First-principles data

Na2Li4MnCl8 (I4/mmm, tetragonal) / RPBE / largest spin moment on one atom 4.363 μB
Ge2Sb2Te5 (Cm), (010) surface, 6.0 Å film / WC (remark: doubtful: it includes the strain energy of another functional's geometry) / surface energy 0.20 J/m²
GaS, As substituting for S in a sheet, under +1.2% of biaxial strain in its plane, 25% As / DFT (LDA) (remark: doubtful) / work function 5.47 eV
ordered Mg0.5Zn0.5Al2O4 (I-4m2, tetragonal), substitutional Pb on the Al site, substitution level 1/8 / DFT-PBEsol / calculated widest gap near the Fermi level 1.646 eV / calculated gap between filled and empty levels 0.000 eV
MoAl5 (P6322) / optB88-vdW / calculated band gap 0.00 eV
AgCu4Al5 (Cm, monoclinic) / PET-OMat-S (machine-learned potential) / energy of formation -0.15 eV per atom
ordered Sb2S0.5SeTe1.5, substitutional Br on the Se site (6-fold site) in a sheet, substitution level 1/4 / DFT-PBE (remark: doubtful) / net spin moment of the cell 0.310 μB / largest spin moment on one atom 0.018 μB
ordered In0.25Ga0.75Te0.5Se0.5 (P3m1, trigonal), neutral Ga-on-Se antisite (site 2 of 2), 32-site supercell, all Δμ = 0 relative to the elemental phases / PBE+D4 (remark: doubtful: it includes the strain energy of another functional's geometry) / defect formation energy 2.20 eV